According to r2SCAN+rVV10//rev-vdW-DF2, the reaction Rh(hfac)(CO)2* → Rh(CF3C(O)CC(CF3)O)(CO)2* + H* on Rh(111) precovered with 5.7 NH per nm² (1.57 nm² cell, hfac: hexafluoroacetylacetonate) (remark: the same calculation in rev-vdW-DF2 missed its lab check on clean surfaces' barriers; the barrier may be too high, as the path starts above the reactants' lowest state; the slab's lower magnetic state isn't used) has a forward barrier Ea,fwd, referenced to the adsorbed reactant of 1.86 eV, a transition-state energy relative to the gas-phase reactant of -1.49 eV and a change in transition-state energy from the clean surface, with both energies relative to the gas of 1.28 eV.